First-principles data

Q: What does r²SCAN give for CaAg3Al2 [Cmmm]?
A: The bulk modulus is 80 GPa.

Q: What does r2SCAN+rVV10 give for Sb-121 Moessbauer spectrometry of CsK3Na2Sb2 [P3m1]?
A: The mean isomer shift against InSb is 1.05 mm/s.

Q: What does r²SCAN give for Ge3Ir2Te3 [R-3]?
A: The electron density of states mass is 0.57 m_e, the effective density of conduction states at 300 K is 1.1e+19 per cm³, the distance to the next conduction band is 0.00 eV, the hole mass is 0.15 m_e, the hole density of states mass is 0.14 m_e and the effective density of valence states at 300 K is 1.3e+18 per cm³.

Task: estimate the r²SCAN result for MoRh4Pt2 [P1].
Answer: plasma frequency 3.46 eV, rms Fermi velocity 2.83 ×10⁵ m/s, resistivity times mean free path 12.9 ×10⁻¹⁶ Ω m², lowest plasma frequency 2.68 eV, highest plasma frequency 4.49 eV and resistivity times mean free path along best axis 8.43 ×10⁻¹⁶ Ω m²

Q: What does r2SCAN+rVV10 give for C2H2CaO4 [P43212]?
A: The electrons per atom (filled shells, H 1s) is 0.8, the band centre from the valence band top (filled shells, H 1s) is -5.13 eV, the electrons per atom (filled shells, C 2p) is 1.9, the band centre from the valence band top (filled shells, C 2p) is -5.52 eV, the electrons per atom (filled shells, O 2p) is 4.8 and the band centre from the valence band top (filled shells, O 2p) is -2.59 eV.

Task: estimate the r²SCAN result for AcAlF6 [R-3m].
Answer: nearest neighbours (Al–F) 1.80 Å and nearest neighbours (Ac–F) 2.65 Å

Task: estimate the r2SCAN+rVV10 result for C26H28N6O4S2 [P-1].
Answer: distance to the next valence band 0.08 eV

Task: estimate the r²SCAN result for RuIr5Ga4 [P4/mmm].
Answer: bulk modulus 261 GPa